Computed values

| compound | case | functional | remark | result |
|---|---|---|---|---|
| α-cristobalite SiO2(101) slab bearing 4.9 single silanols (≡Si-OH) per square nanometer of surface | loss peak (mostly the antisymmetric C-H stretch of CH3 bonded to Si) in the infrared difference spectrum (after less before, reacting groups only, field normal to the surface, 20 cm-1 line width) of the step O-SiMe3* + ZnEt2 → O-ZnEt* + SiMe3Et (earlier: SiMe3(NMe2) binds at O-H and loses NMe2 as HNMe2), lateral cell size 1.6 nm² | r²SCAN+rVV10 | such values missed their lab check in r2SCAN+rVV10; the product may have lower forms | harmonic normal-mode frequency 3097 cm⁻¹ |
| SiFI(a) → SiF(a) + I(a) on CoSi2(110)-Co/Si | - | RPBE//rev-vdW-DF2 | not checked against measurements | energy change of the surface reaction, each species adsorbed on its own -0.61 eV |